non-crystalline InGaZnO₄, Ga atom (bonded to 4 O; 3.39 Å from the defect) at an O vacancy holding one H (charge -1; as H on metal; the missing O was bonded to 2 In and 2 Zn; nearest metals Zn at 1.6 Å, Zn at 2.2 Å, In at 2.3 Å, In at 2.6 Å and Zn at 3.1 Å) by HSE06 on r²SCAN geometries (remark: such values missed their lab check; a learned potential made the glass; it may ionize in a larger cell; metals trap two of the electrons, and in HSE06 such forms are almost never as stable as charge +1; includes a lasting rearrangement of the glass; the sign means little, as η is near 1) → quadrupole coupling C_Q of ⁷¹Ga -7.5 MHz